DFT results

| Formula | System | Theory | Tellurium–germanium distance for the 4 closest germanium neighbors [angstrom] | Te–Ge stretching force constant for the 4 nearest Ge neighbors [eV/Å²] |
|---|---|---|---|---|
| diamond-cubic germanium | tellurium at a substitutional site (Te_Ge), charge state +2 | r2SCAN | 2.72 | 3.5 |